F-decorated N dangling bond with two Si neighbours near the interface of Si3N4 on the polar surfaces of GaN, 2.7 Å into the amorphous Si3N4 from interface 1, the Ga face, (0001), of GaN against Si3N4 / r²SCAN (remark: one site in one model; the site was built around H, so may be tight; a lower structure may be missing; the passivant doesn't stay bonded at the defect; the defect moves or rebonds away from this site; not checked against measurements) / F binding energy (positive if bound) relative to interstitial F 4.7 Å into amorphous Si3N4, Fermi level at mid-gap of GaN -0.75 eV / E_bind(F) referenced to F interstitial 4.7 Å deep in a-Si3N4, E_F = E_C of GaN, positive for binding -0.99 eV
amorphous Ga-Zn oxide (Ga:Zn = 1:1), Ga atom (bonded to 4 O at 1.85 to 1.89 Å), defect-free, quenched sample 8 / LAK on r2SCAN geometries (remark: such values missed their lab check; a learned potential made the glass) / nuclear quadrupole coupling constant C_Q of ⁷¹Ga 8.5 MHz
H interstitial close to the Si(111)/Si3N4 interface, 0.6 Å into the amorphous Si3N4 from interface 1, bonded to 1 N at charge +1, bonded to 1 Si at charge -1 / HSE (remark: one site in one model; this method missed its lab check) / ε(+1/-1) − E_VBM, Si 1.12 eV / energy from the +1/-1 defect level up to the conduction band minimum of silicon 0.01 eV / defect level (+1/-1) above E_V of a-Si3N4 2.61 eV / (+1/-1) charge transition level below the CBM of amorphous Si3N4 1.83 eV
amorphous In-Zn mixed oxide with a molar In-to-Zn ratio of 1:5, O atom (bonded to 1 In and 3 Zn; 3.72 Å from the defect) at an O vacancy (charge +2; the missing O was bonded to 4 Zn; nearest metals Zn at 1.9 Å, Zn at 2.0 Å, Zn at 2.1 Å, Zn at 2.9 Å and Zn at 3.3 Å) / r²SCAN (remark: not checked against measurements; a learned potential made the glass; without the cell's charged background, about 0.2 eV higher per unit of positive charge; with the core hole its sign may differ) / initial-state oxygen 1s core-electron binding energy minus its mean value in the film without defects -0.20 eV / O 1s BE shift (initial state only, same atom, defective minus pristine) -0.22 eV
shorted parallel-plate capacitor made of (0001)-oriented WZ Al0.75Y0.25N and (111)-oriented, nitrogen-terminated ZrN electrodes, 8 cation planes thick, ordered alloy with zigzag chains of the rarer cation, rock-salt ZrN strained to fit the film, single domain, at the interface that the polarization points toward / r2SCAN+rVV10 (remark: not checked against measurements; an electrode reconstructed; an interface reacted) / number of contacts per unit area between film Al and electrode Zr atoms 13.4 per nm² / shortest contact distance between film Al and electrode Zr atoms 3.46 Å / mean interfacial bond length between film Al and electrode Zr 3.49 Å / number of contacts per unit area between film Y and electrode Zr atoms 8.1 per nm² / shortest contact distance between film Y and electrode Zr atoms 3.62 Å / mean interfacial bond length between film Y and electrode Zr 3.65 Å
hydroxyl-terminated monoclinic HfO2 (-111) (terminal OH: 2.3 nm⁻², bridging OH: 2.3 nm⁻², H2O: 2.3 nm⁻²), C atom (in C4F5; bonded to 2 F and C) of reacted hexafluorobutadiene (split into F (on Hf) and C4F5 (on O)), coverage 0.76 per nm² / r2SCAN ΔSCF on r2SCAN+rVV10 geometries (remark: its lab check passed, but had no case like this; other products may be lower; less sure, as electrons probably drifted into a level that the hole pulls down) / C 1s binding energy (referenced to the vacuum level of the adsorbate-free surface, calibrated to one measured line) 294.02 eV
zinc blende CdTe in F-43m, No. 216, Pb at the Cd position, charge +2 / r²SCAN / 4-atom average of the Te net atomic charge (Bader) at 2.9 Å from the defect center -0.48 e / 11-atom average of the Cd net atomic charge (Bader) at 4.7 Å from the defect center 0.59 e
fluorinated rutile SnO2(110) slab with 4.7 singly coordinated and 4.7 bridge-bonded F atoms per nm² of surface, surface F atom (bonded to Sn, and to Mo of the adsorbate; level with the adsorbate-free surface's top heavy atom) beside reacted MoO2Cl2 (turned into Cl2FMoO2 (with F from the slab, on F and Sn)), coverage 0.78 per nm² / PBEsol ΔSCF on r2SCAN+rVV10 geometries (remark: its lab check passed, but had no case like this; other products may be lower) / F 1s binding energy (referenced to the vacuum level of the adsorbate-free surface, calibrated to one measured line) 691.49 eV
SiC in P63mc, No. 186, Cu substituting for Si at the C-core basal-plane 90° Shockley partial, 4H polytype, Burgers vector 1/3⟨1-100⟩, line along ⟨11-20⟩, glide plane (0001), core structure: glide set, with the single-period reconstruction, one defect per 12.3 Å of line / HSE06 on r2SCAN geometries (remark: not checked against measurements) / charge transition level ε(0/-1) in the bulk, relative to the VBM 1.23 eV / charge transition level ε(-1/-2) in the bulk, relative to the VBM 1.87 eV / charge transition level ε(-2/-3) in the bulk, relative to the VBM 2.77 eV
hydrogen interstitial (H_i) in the vicinity of the monolayer WS2/a-HfO2 interface, 4.3 Å into the amorphous HfO2 from interface 1, bonded to 1 Hf + 1 O at charge +1, bonded to 2 Hf at charge -1 / HISS (remark: one site in one model; one charge is only metastable; the same calculation in HSE06 missed its lab check) / ε(+1/0) − E_VBM (monolayer WS2) 4.62 eV
wurtzite ZnS with Ca on 25% of the cation sites, stress-free, one quasi-random Zn36Ca12S48 cell / r2SCAN+rVV10 (remark: not checked against measurements) / piezoelectric coupling coefficient k_t^2 6.5 %
tungsten in place of an tantalum atom in amorphous Ta39Al14N47, mean over sites / r²SCAN (remark: not checked against measurements; a learned potential made the glass; sites were chosen for an easy hop of the host's atom) / binding energy to a neighboring Ta vacancy (positive = attractive) -0.12 eV / vacancy-mediated migration barrier into an adjacent Ta vacancy 1.51 eV / vacancy-assisted diffusion activation energy measured from the Ta self-diffusion value (difference of migration barriers, less the binding to the vacancy) 0.17 eV